First-principles data

AcKO2 [P21/c, #14] / r²SCAN+rVV10 / net magnetic moment μ: 0.00 μB/atom
Li3Hf2TaIr2PtGa2Si [Cm] / r²SCAN / net magnetic moment μ: 0.00 μB/atom
Ta2S [P4/nmm, #129] / vdW-DF3-opt2 / net magnetic moment μ: 0.00 μB/atom
AlCuAs2 [P-421m, #113] / r²SCANh / net magnetic moment μ: 0.00 μB/atom
Sc3SiCl3 [I4132, #214] / r²SCAN / net magnetic moment μ: 0.00 μB/atom
HfAl2Mn2ON4 [R3m, #160] / r²SCAN / net magnetic moment μ: 0.00 μB/atom
Ti2VWC4 [P2/m] / r²SCAN / net magnetic moment μ: 0.00 μB/atom
W2Nb3Ti3O16 [P-1, #2] / optB86b-vdW / net magnetic moment μ: 0.00 μB/atom